DFT results

FeCoSi (P-62m), (10-10) surface, 10.1 Å film by PBEsol -> mean distance to the nearest neighbour 2.264 Å, distance between the film's outermost nuclei 8.636 Å, shortest distance between two atoms 2.213 Å
CrNi4 (I4/m), (110) surface, 11.7 Å film by r2SCAN -> mean distance to the nearest neighbour 2.401 Å, distance between the film's outermost nuclei 10.72 Å, shortest distance between two atoms 2.365 Å
LiUN2 (I41/amd), (001) surface, 5.5 Å film by PBEsol -> mean distance to the nearest neighbour 2.162 Å, distance between the film's outermost nuclei 2.676 Å, shortest distance between two atoms 2.162 Å
KAg2PSe4(100) (No. 121), 3.4 Å thin film by HSE06 -> mean distance to the nearest neighbour 2.480 Å, distance between the film's outermost nuclei 2.553 Å, shortest distance between two atoms 2.234 Å
B2 YbIr(110), 6.9 Å thin film by r2SCAN -> mean distance to the nearest neighbour 2.840 Å, distance between the film's outermost nuclei 4.933 Å, shortest distance between two atoms 2.767 Å
RbK2SnSb3(010) (No. 8), 10.8 Å thin film by PBEsol -> mean distance to the nearest neighbour 3.108 Å, distance between the film's outermost nuclei 9.579 Å, shortest distance between two atoms 2.737 Å
Pb3CdSSe3(010) (No. 8), 6.3 Å thin film by HSE06 -> mean distance to the nearest neighbour 2.660 Å, distance between the film's outermost nuclei 4.466 Å, shortest distance between two atoms 2.484 Å
PdCu4Zn5, (110) thin film, t ≈ 8 Å, outermost Zn atoms replaced with Mg by PBEsol -> mean distance to the nearest neighbour 2.523 Å, height between the outermost atoms 7.492 Å, distance from a replaced site to the nearest atom of the rest of the film 2.657 Å
Mg3Y3PtSi2(10-10) (No. 189), 6.2 Å thin film by r2SCAN -> mean distance to the nearest neighbour 2.783 Å, distance between the film's outermost nuclei 4.982 Å, shortest distance between two atoms 2.698 Å
ZrTiB4(11-20) (No. 191), 9.3 Å thin film by r2SCAN -> mean distance to the nearest neighbour 1.975 Å, distance between the film's outermost nuclei 7.990 Å, shortest distance between two atoms 1.705 Å
BaAg2Te2 (Pnma), (010) surface, 6.9 Å film by PBEsol -> mean distance to the nearest neighbour 2.833 Å, distance between the film's outermost nuclei 5.396 Å, shortest distance between two atoms 2.689 Å
RuPd2Pt6 (No. 71) by r2SCAN (remark: doubtful: the cells may be in different spin or electronic states, so their differences needn't come from the stated change) -> mean distance to the nearest neighbour 2.732 Å, lattice constant a 3.922 Å, lattice constant b 8.278 Å, lattice constant c 8.342 Å, mean distance from Pt to its 12 nearest neighbours 2.772 Å, mean distance from Pd to its 12 nearest neighbours 2.781 Å